Calculated properties

glassy In2O3, O atom (bonded to 4 In; 3.37 Å from the defect) at an O vacancy (charge 0; the missing O was bonded to 4 In; nearest metals In at 1.6 Å, In at 1.8 Å, In at 2.4 Å, In at 2.5 Å and In at 3.7 Å); LAK on r²SCAN geometries (remark: such values missed their lab check; a learned potential made the glass); ¹⁷O QCC (C_Q): 2.43 MHz
InGaZnO4 (amorphous, low density, 5.24 g/cm³), O atom (bonded to 2 In and 2 Zn; 3.56 Å from the defect) at interstitial H (charge -1; as a hydroxyl; nearest metals Ga at 2.5 Å, In at 2.6 Å, In at 2.8 Å, In at 2.8 Å and In at 3.1 Å); r2SCAN (remark: such values missed their lab check; a learned potential made the glass; metals trap two of the electrons, and in HSE06 such forms are almost never as stable as charge +1); ¹⁷O QCC (C_Q): 1.79 MHz; ηQ: 0.48
amorphous oxide with a metal composition of In:Ga:Zn = 5:1:3, O atom (bonded to 2 In, 1 Ga and 1 Zn; 3.13 Å from the defect) at interstitial H (charge +1; as a hydroxyl; nearest metals In at 2.6 Å, Zn at 2.6 Å, In at 2.6 Å, In at 2.6 Å and In at 2.7 Å); LAK on r²SCAN geometries (remark: such values missed their lab check; a learned potential made the glass); ¹⁷O QCC (C_Q): -2.39 MHz
amorphous In-Ga-Zn oxide (In:Ga:Zn = 2:2:1), O atom (bonded to 2 Ga and 2 Zn at 1.89 to 2.17 Å), defect-free, quenched sample 6; HSE06 on r²SCAN geometries (remark: such values missed their lab check; a learned potential made the glass); ¹⁷O QCC (C_Q): 4.41 MHz
amorphous oxide with a metal composition of In:Ga:Zn = 1:3:2, O atom (bonded to 1 In, 2 Ga and 1 Zn at 1.89 to 2.39 Å), defect-free, quenched sample 4; LAK on r²SCAN geometries (remark: such values missed their lab check; a learned potential made the glass); ¹⁷O QCC (C_Q): -1.72 MHz
amorphous oxide with a metal composition of In:Ga:Zn = 5:1:6, O atom (neighbours Zn at 1.94 Å (which has 5 O), In at 2.04 Å (6 O), In at 2.18 Å (4 O); 3.98 Å from the defect) at an O vacancy (charge 0; the missing O was bonded to 2 In, 1 Ga and 1 Zn; nearest metals Ga at 1.6 Å, In at 1.8 Å, Zn at 2.3 Å, In at 2.7 Å and In at 3.5 Å); LAK on r²SCAN geometries (remark: such values missed their lab check; a learned potential made the glass); ¹⁷O QCC (C_Q): 3.54 MHz; ηQ: 0.69
amorphous In-Ga-O with In:Ga = 1:5, O atom (bonded to 3 Ga at 1.88 to 1.96 Å), defect-free, quenched sample 1; LAK on r²SCAN geometries (remark: such values missed their lab check; a learned potential made the glass); ¹⁷O QCC (C_Q): -2.77 MHz
amorphous oxide with a metal composition of In:Ga:Zn = 10:1:1, O atom (bonded to 3 In and 1 Zn; 3.98 Å from the defect) at an O vacancy holding two H (charge 0; as two H on metals; the missing O was bonded to 3 In and 1 Zn; nearest metals In at 2.1 Å, In at 2.2 Å, Zn at 2.3 Å, In at 3.1 Å and In at 3.2 Å); LAK on r²SCAN geometries (remark: such values missed their lab check; a learned potential made the glass; the sign means little, as η is near 1); ¹⁷O QCC (C_Q): 1.35 MHz
amorphous oxide with a metal composition of In:Ga:Zn = 3:1:1, O atom (bonded to 2 In, 1 Ga and 1 Zn; 2.45 Å from the defect) at interstitial H (charge +1; as a hydroxyl; nearest metals Ga at 2.6 Å, In at 2.6 Å, In at 2.6 Å, In at 3.0 Å and Zn at 3.2 Å); LAK on r²SCAN geometries (remark: such values missed their lab check; a learned potential made the glass); ¹⁷O QCC (C_Q): 2.90 MHz
amorphous In-Ga oxide (In:Ga = 1:1), O atom (bonded to 1 In and 2 Ga at 1.84 to 2.19 Å), defect-free, quenched sample 3; HSE06 on r²SCAN geometries (remark: such values missed their lab check; a learned potential made the glass); ¹⁷O QCC (C_Q): 5.24 MHz
amorphous oxide with a metal composition of In:Ga:Zn = 2:1:1, O atom (bonded to 1 In and 3 Zn; 3.90 Å from the defect) at interstitial H (charge -1; as a hydroxyl; nearest metals Ga at 2.3 Å, Ga at 2.4 Å, Zn at 2.6 Å, Zn at 2.6 Å and Zn at 2.6 Å); LAK on r²SCAN geometries (remark: such values missed their lab check; a learned potential made the glass; it may ionize in a larger cell; metals trap two of the electrons, and in HSE06 such forms are almost never as stable as charge +1); ¹⁷O QCC (C_Q): -2.21 MHz
amorphous In-Ga-Zn oxide (In:Ga:Zn = 4:2:3), O atom (bonded to 2 In and 2 Zn; 2.79 Å from the defect) at an O vacancy holding one H (charge +1; as H on metal; the missing O was bonded to 1 In, 1 Ga and 2 Zn; nearest metals Zn at 1.8 Å, Zn at 2.1 Å, In at 2.5 Å, Ga at 2.9 Å and Zn at 3.4 Å); LAK on r²SCAN geometries (remark: such values missed their lab check; a learned potential made the glass); ¹⁷O QCC (C_Q): 2.99 MHz
amorphous oxide with a metal composition of In:Ga:Zn = 3:1:2, O atom (bonded to 2 In and 1 Ga; 3.12 Å from the defect) at an O vacancy holding one H (charge -1; as H on metal; the missing O was bonded to 3 In; nearest metals In at 1.5 Å, In at 2.2 Å, Ga at 2.5 Å, In at 2.7 Å and In at 3.5 Å); HSE06 on r²SCAN geometries (remark: such values missed their lab check; a learned potential made the glass; it may ionize in a larger cell; metals trap two of the electrons, and in HSE06 such forms are almost never as stable as charge +1; includes a lasting rearrangement of the glass); ¹⁷O QCC (C_Q): 6.20 MHz
amorphous Ga-Zn-O with Ga:Zn = 1:1, O atom (bonded to 2 Ga and 1 Zn at 1.81 to 1.91 Å), defect-free, quenched sample 1; HSE06 on r²SCAN geometries (remark: such values missed their lab check; a learned potential made the glass); ¹⁷O QCC (C_Q): 5.86 MHz
amorphous oxide with a metal composition of In:Ga:Zn = 3:2:1, O atom (bonded to 2 In and 1 Zn; 2.77 Å from the defect) at an O vacancy holding one H (charge -1; as H on metal; the missing O was bonded to 3 In and 1 Ga; nearest metals Ga at 2.0 Å, In at 2.3 Å, In at 2.3 Å, In at 2.8 Å and Zn at 3.5 Å); HSE06 on r²SCAN geometries (remark: such values missed their lab check; a learned potential made the glass; it may ionize in a larger cell; metals trap two of the electrons, and in HSE06 such forms are almost never as stable as charge +1; includes a lasting rearrangement of the glass); ¹⁷O QCC (C_Q): 5.58 MHz
amorphous In-Ga-O with In:Ga = 3:1, O atom (bonded to 2 In and 1 Ga; 3.20 Å from the defect) at an O vacancy (charge 0; the missing O was bonded to 1 In and 2 Ga; nearest metals Ga at 1.5 Å, In at 1.9 Å, Ga at 2.4 Å, Ga at 2.7 Å and Ga at 3.5 Å); HSE06 on r²SCAN geometries (remark: such values missed their lab check; a learned potential made the glass); ¹⁷O QCC (C_Q): -5.22 MHz